- (101)-oriented α-cristobalite SiO2 with a single-silanol surface concentration of 4.9 × 10¹⁴ cm⁻², Mg atom (bonded to 7 C, and to O of the surface) of intact adsorbed MgCp2, surface coverage 0.61 nm⁻²: r²SCAN+rVV10 (remark: partly dissociated, with a bond stretched by over 18%) shortest bond length Mg-C 2.31 Å, longest bond length Mg-C 2.38 Å, bond length Mg-O (to the surface) 2.04 Å, height above the adsorbate-free surface's top heavy atom 1.9 Å
- OH/H-terminated Si(100)-(2×1) (one of each per dimer, all OH on the same side of the dimer row), Mg atom (bonded to 10 C, and to O of the surface) of intact adsorbed MgCp2, surface coverage 0.85 nm⁻²: r²SCAN+rVV10 shortest bond length Mg-C 2.32 Å, longest bond length Mg-C 2.49 Å, bond length Mg-O (to the surface) 2.21 Å, height above the adsorbate-free surface's top heavy atom 1.9 Å
- clean amorphous InGaZnO4 surface, Mg atom (in C5H5Mg; bonded to 3 C, and to 3 O of the surface) of reacted MgCp2 (split into C5H5Mg (on O and Zn) and C5H5 (on In)), surface coverage 0.86 nm⁻²: r²SCAN+rVV10 (remark: one small patch, and a learned potential made the glass; other products may be lower) shortest bond length Mg-C 2.32 Å, longest bond length Mg-C 2.52 Å, shortest bond length Mg-O (to the surface) 1.95 Å, longest bond length Mg-O (to the surface) 2.11 Å, height above the adsorbate-free surface's top heavy atom -0.5 Å